Simulation summary

amorphous InGaZnO4 of low density (5.24 g/cm³), O atom (bonded to 1 In and 2 Ga; 3.87 Å from the defect) at interstitial H (charge -1; as a hydroxyl; nearest metals Zn at 2.5 Å, In at 2.7 Å, In at 2.7 Å, Zn at 3.1 Å and In at 3.3 Å) / r²SCAN (remark: not checked against measurements; a learned potential made the glass; it may ionize in a larger cell; metals trap two of the electrons, and in HSE06 such forms are almost never as stable as charge +1; includes a lasting rearrangement of the glass; without the cell's charged background, about 0.2 eV higher per unit of positive charge; with the core hole its sign may differ) / ΔE_B(O 1s, initial state) with respect to the pristine-film O average 0.56 eV / initial-state contribution to the O 1s binding energy shift, referenced to the same atom with no defect present 0.02 eV